Calculated properties

crystal	space group	system	functional	remark	result	experimental value
SrPdGa3	No. 107	-	PET-OMat-S (machine-learned potential)	-	shear modulus (Hill average) 23.87 GPa; Young's modulus (Hill average) 63.47 GPa; elastic constant C11 94.99 GPa; elastic constant C12 33.37 GPa; elastic constant C13 51.58 GPa; elastic constant C33 99.37 GPa	-
beta-tungsten diphosphide	-	+2% (001) biaxial strain	PET-OMAD-S (machine-learned potential)	-	energy relative to the unstrained cell 12.45 meV/atom; mean in-plane stress, positive in tension 6.808 GPa	-
TaVSn2	No. 107	at 2 GPa	AM05	-	volume 20 Å³ per atom	-
ordered CdSe0.5Te0.5	No. 160	uniaxial strain ∥ [0001]: +2%	CHGNet 0.3.0+D3(BJ) (machine-learned potential)	-	volume 31 Å³ per atom	-
SbGa2Al3As6	No. 156	-	DFT (PBEsol)	without LO-TO splitting	highest zone-center phonon frequency 355 cm⁻¹	-
H4SnNCl3	No. 146	at 1.5 GPa	DFT-LDA	-	lowest optical phonon at the zone centre (negative if imaginary) 58.09 cm⁻¹	-
double perovskite barium lutetium tantalate	-	-	HSE06 hybrid DFT	doubtful: the cell's symmetry or starting geometry may have kept it from a lower structure	lowest optical phonon at the zone centre (negative if imaginary) -46.80 cm⁻¹	-
BaSrPt2Ge6	Amm2	-1.5% uniaxial strain along [001]	SOGGA	-	volume 20 Å³ per atom	-
RuCoAl	No. 63	-	r2SCAN meta-GGA	-	lowest optical phonon at the zone centre (negative if imaginary) 43.44 cm⁻¹	-
RuIr2Ag	No. 156	-	HSE06 hybrid DFT	-	formation energy 0.3 eV per atom	-
Sr3PCl3	No. 221	-	r2SCAN meta-GGA	-	mean electron effective mass 0.44 electron masses	-
ZnInAlTe4	I-4	-	r2SCAN meta-GGA	doubtful	mean electron effective mass 0.18 electron masses	-
ordered MgS0.25Se0.75	No. 221	uniaxial strain ∥ [110]: +1.6%	DFT (PBEsol)	-	energy relative to the unstrained cell 1.679 meV/atom; uniaxial stress, positive in tension 1.732 GPa	-
Ba2PtAu	Amm2	at 6 GPa	optB88-vdW	-	density of states within about 0.2 eV of the Fermi level 0.513 states/eV per atom; mean Fermi velocity 5.620 10⁵ m/s	-
Ge2BiAsSe5	No. 8	-	r2SCAN meta-GGA	doubtful: the gap is so narrow that the bands may be inverted	mean electron effective mass 0.34 electron masses	-
Hf3C	No. 71	-	MS1	-	density of states within about 0.2 eV of the Fermi level 0.795 states/eV per atom; mean Fermi velocity 3.093 10⁵ m/s	-
Rb2YScSeS3	No. 6	-	SevenNet-0 (machine-learned potential)	-	shear modulus (Hill average) 22.93 GPa; Young's modulus (Hill average) 58.29 GPa; highest zone-centre vibration of the computed cell 263.5 cm⁻¹; energy of mixing from Rb2YScSe4 and Rb2YScS4 in the P2/m structure 1.243 meV/atom; Poisson's ratio (Hill average) 0.271; longitudinal speed of sound in a polycrystal 4.468 km/s	-
CaY2F8	No. 12	-	DFT (PBEsol)	-	bulk modulus 58 GPa	-
YZn3P3	No. 194	-	DFT (PBEsol)	-	formation energy -0.6 eV per atom	-
zirconium(IV) sulfide	No. 12	-	r2SCAN meta-GGA	-	shear modulus (Hill average) 32.25 GPa; Young's modulus (Hill average) 79.95 GPa; Poisson's ratio (Hill average) 0.239; longitudinal speed of sound in a polycrystal 5.037 km/s; transverse speed of sound in a polycrystal 2.948 km/s	-
CuCdAlS3	No. 8	+2% (001) biaxial strain	r2SCAN-L	-	computed smallest direct gap 0.820 eV	-
TiSnO4	I41md	-	r2SCAN meta-GGA	-	formation energy -2.6 eV per atom	-
CdI2-type vanadium diiodide	No. 164	-	r2SCAN+D3(BJ)	-	lattice constant a 4.084 Å; lattice constant c 6.707 Å; density 5.223 g/cm³; mean distance to the nearest neighbour 2.846 Å; mean distance from I to its 3 nearest neighbours 2.846 Å	a = 4.06, c = 6.75 Å (CdI2 type, 298 K), density = 5.25 g/cm³ (X-ray density)
Cs3La3Te2S4	No. 1	-	HSE06 hybrid DFT	-	computed band gap 2.9 eV	-